DFT results

| Crystal | Space group | System | Method | Cell volume per atom [Å3/atom] |
|---|---|---|---|---|
| NiCuAs2 | P-3m1 | - | HSE06 hybrid DFT | 15.1 |
| NbRu<sub>2</sub>In | Fm-3m, no. 225 | - | DFT (PBEsol) | 15.7 |
| Mg2SrO3 | P-3m1 | - | mBEEF | 11.7 |
| LiCdInSe<sub>3</sub> | Cm, no. 8 | (001) in-plane biaxial strain of +1.2% | DFT-LDA | 25.8 |
| TaRu<sub>3</sub> | Pm-3m, no. 221 | - | TM | 14.5 |
| ZrSn3S7Se | P3m1 | - | r2SCAN+rVV10 | 23.4 |
| Pb3CdS2Se2 | R3m | -1.5% uniaxial strain along [11-20] | PET-OMAD-S (machine-learned potential) | 25.3 |
| Hf<sub>2</sub>GeAs<sub>3</sub> | P-4m2, no. 115 | - | HISS | 18.3 |